First-principles data

DFT (PBEsol) gives tetragonal NbTaP$_8$ (P4/mmm) a density of states within about 0.2 eV of the Fermi energy of 0.342 states/eV per atom.